r²SCAN molecular dynamics gives the recoil ejection of C from the surface of H-saturated 4H-SiC(0001) in which each topmost Si carries one H (one trajectory with 19.71 eV imparted along the outward normal to C lying 2.10 Å below the uppermost atom and held to the surface by 4 C-Si bonds, 0.98 nm² surface cell at 0 K) an atomic-sphere-projected spin magnetic moment of the carbon at 3.08 fs into the trajectory of 0.00 μ_B, an atomic-sphere-projected spin magnetic moment of the carbon at 6.42 fs into the trajectory of 0.00 μ_B, an atomic-sphere-projected spin magnetic moment of the carbon at 9.5 fs into the trajectory of 0.23 μ_B, an atomic-sphere-projected spin magnetic moment of the carbon at 13.89 fs into the trajectory of 0.46 μ_B, an atomic-sphere-projected spin magnetic moment of the carbon at 18.87 fs into the trajectory of 0.50 μ_B and an atomic-sphere-projected spin magnetic moment of the carbon at 25.56 fs into the trajectory of 0.77 μ_B.